Simulation summary

V4NO (I4_1md) | vdW-DF2 | V/N 11.5 A^3/atom
CoNiAs (F-43m) | MS-B86bl | E_f -0.17 eV/atom
Sn4BiAs2 (P1) | rev-vdW-DF2 (remark: doubtful: it includes the strain energy of another functional's geometry) | E_f 0.04 eV/atom
TiNb3S4Se4 (P3m1), at 3 GPa | r2SCAN+D3(BJ) (remark: doubtful) | net spin moment 0.21 μB/atom
SnSeTe (C2/m), +1% biaxial strain in (100), no Poisson relaxation | hybrid DFT (HSE06) (remark: doubtful: the average over energy may be far from the value at the Fermi level itself, and can even change the other way) | DOS within ~0.2 eV of EF 0.299 states/eV per atom
Cu2CrSnSe4 (I-42m) | DFT (r2SCAN) | DOS within ~0.2 eV of EF 0.411 states/eV per atom | DOS spin polarization near EF 97.88 % | highest spin moment of any atom 3.823 Bohr magnetons
Sc5AuAg4 (P4/mmm) | hybrid DFT (HSE06) | DOS within ~0.2 eV of EF 0.593 states/eV per atom | G_VRH 39.20 GPa | VRH Young's modulus 102.5 GPa | C11 117.7 GPa | C12 77.18 GPa | C13 69.97 GPa
Y3MnAl3Ga2 (P-62m) | optPBE-vdW | DOS within ~0.2 eV of EF 0.531 states/eV per atom | DOS spin polarization near EF -48.56 % | highest spin moment of any atom 2.655 Bohr magnetons
MgMnRu4Ga2 (P4/mmm), ordered P4/mmm structure with 67% unlike-atom pairs | DFT (PBEsol) | net spin moment 0.26 μB/atom
Co8Cu (I4/mmm) | DFT (r2SCAN) | net spin moment 1.59 μB/atom
Ba2Au3Pb4As (P-4m2) | rMS-RPBEl (remark: doubtful) | DOS within ~0.2 eV of EF 0.486 states/eV per atom
Zr3AlN (Cmcm), +1.6% biaxial strain in (010), no Poisson relaxation | SevenNet-0 (machine-learned potential) | strain energy 7.715 meV atom⁻¹ | average in-plane stress (σxx + σyy)/2 (tensile > 0) 4.179 GPa
CoV3Ge2 (P3m1) | DFT (PBEsol) | E_f -0.25 eV/atom
SrMg5 (P6/mmm) | DFT-LDA | theoretical band gap Eg 0.00 eV
Ba2CoCuN2 (Pmmm) | TASK | DOS within ~0.4 eV of EF 0.437 states/eV per atom | highest spin moment of any atom 1.642 Bohr magnetons
ordered NiGe0.5Si0.5 (Pmc2_1) | optB88-vdW (remark: doubtful: the k-mesh, or the interpolation on it, may be too coarse) | DOS within ~0.2 eV of EF 0.296 states/eV per atom
Mg7Pb (P-6m2) | DFT (PBEsol) | E_f -0.03 eV/atom
C3H9ClSi (P21/m) | DFT-LDA | average electron effective mass 0.55 m0
Nb6IrCo (I4/mmm) | PET-OMat-S (machine-learned potential) | G_VRH 51.16 GPa | VRH Young's modulus 140.7 GPa | C11 271.4 GPa | C12 161.3 GPa | C13 145.2 GPa | C33 249.3 GPa
Cd2Hg2S3Se (Pm) | DFT (PBEsol) | V/N 25.9 A^3/atom
Pt5PbP (P4/mmm) | DFT (r2SCAN) | DOS within ~0.2 eV of EF 0.328 states/eV per atom
MgPb2SnTe4 (P2/m) | DFT (PBEsol) (remark: doubtful: the gap is so narrow that the bands may be crossed or inverted) | theoretical minimum direct energy gap 0.271 eV
Gd3O (P6_322) | DFT (r2SCAN) | bulk modulus 65 GPa
Mn2Fe5Al (I4/mmm) | hybrid DFT (HSE06) (remark: doubtful: the cell isn't fully relaxed) | DOS within ~0.2 eV of EF 0.329 states/eV per atom | DOS spin polarization near EF -28.28 % | highest spin moment of any atom 3.747 Bohr magnetons